Computed values

Calculations on a Ga atom (neighbours O at 1.82, 1.84 and 1.88 Å; H at 1.59 Å; nearest metal Ga at 2.87 Å; 1.59 Å from the defect) at an O vacancy holding two H (charge +2; as one H on metal and a hydroxyl; the missing O was bonded to 3 Ga; nearest metals Ga at 1.8 Å, Ga at 2.1 Å, Ga at 2.1 Å, Ga at 3.1 Å and Ga at 3.6 Å) in amorphous In-Ga-O with In:Ga = 1:5 with HSE06 on r2SCAN geometries (remark: such values missed their lab check; a learned potential made the glass) yield a quadrupole interaction constant C_Q of the ⁷¹Ga nucleus of 17.9 MHz and an EFG tensor asymmetry of 0.59. With r2SCAN meta-GGA, we obtain for a Ga atom (bonded to 4 O at 1.81 to 1.90 Å) (the lower in coupling of 2 such) in amorphous InGaZnO_x (In/Ga/Zn molar ratio 1/4/1) (sample 5, generated by quenching, no defect introduced) (remark: such values missed their lab check; a learned potential made the glass) a quadrupole interaction constant C_Q of the ⁷¹Ga nucleus of 9.8 MHz and an EFG tensor asymmetry of 0.43. Calculations on a Ga atom (bonded to 5 O and 1 H; to 5 O without the defect; 2.10 Å from the defect) at an O vacancy with two H 3.5 and 4.1 Å away (charge 0; as two H on metals; the missing O was bonded to 1 In and 2 Ga; the metals nearest to the vacant site are Ga at 2.0 Å, In at 2.0 Å, Ga at 2.3 Å, In at 3.0 Å and In at 3.5 Å) in amorphous In-Ga-O with In:Ga = 1:2 with LAK on r2SCAN geometries (remark: such values missed their lab check; a learned potential made the glass) yield a quadrupole interaction constant C_Q of the ⁷¹Ga nucleus of -21.6 MHz. With LAK on r2SCAN geometries, we obtain for a Ga atom (bonded to 5 O; to 4 O without the defect; 2.47 Å from the defect) at interstitial H (charge +1; as a hydroxyl; nearest metals Ga at 2.4 Å, Ga at 2.5 Å, Ga at 2.9 Å, Ga at 2.9 Å and In at 3.4 Å) in amorphous InGaZnO_x (In/Ga/Zn molar ratio 2/3/1) (remark: such values missed their lab check; a learned potential made the glass) a quadrupole interaction constant C_Q of the ⁷¹Ga nucleus of 10.4 MHz. With r2SCAN meta-GGA, we obtain for a Ga atom (bonded to 4 O at 1.79 to 1.93 Å) in amorphous Ga-Zn-O with Ga:Zn = 1:1 (sample 3, generated by quenching, no defect introduced) (remark: such values missed their lab check; a learned potential made the glass) a quadrupole interaction constant C_Q of the ⁷¹Ga nucleus of 24.5 MHz and an EFG tensor asymmetry of 0.56. With r2SCAN meta-GGA, we obtain for a Ga atom (bonded to 5 O at 1.89 to 2.07 Å) in amorphous Ga-Zn-O with Ga:Zn = 2:1 (sample 5, generated by quenching, no defect introduced) (remark: such values missed their lab check; a learned potential made the glass) a quadrupole interaction constant C_Q of the ⁷¹Ga nucleus of 9.0 MHz and an EFG tensor asymmetry of 0.34.